Calculated properties

Formula & Space group & System & Functional & Work function [eV] \\
\hline
Co6GeSi & Pmmn & (001) surface & r2SCAN & 4.8 \\
Cr3Ru2CdGe(001) surface & P4/nmm, no. 129 & - & r2SCAN & 3.8 \\
ScNi4Ge2 & P42/mnm & (211) surface, no spin & r2SCAN & 4.5 \\
La2Ru3Ge5(101) surface & Ibam, no. 72 & - & r2SCAN & 3.9 \\
LiSn2Te3(110) surface & P4/mmm, no. 123 & - & r2SCAN & 5.0 \\
Sc2C(01-13) surface & P-3m1, no. 164 & - & r2SCAN & 3.1 \\
Ti3O(10-13) surface & P63/mmc, no. 194 & - & r2SCAN & 3.9 \\
TbIr2Si2 & P4/nmm & (100) surface & r2SCAN & 4.3 \\